First-principles data

TlFeBr$_{4}$ [Pnna, #52], (001)-oriented surface, 5.1-Å-thick slab by HSE06 hybrid DFT (remark: not the ground state) => surface formation energy 0.02 J/m2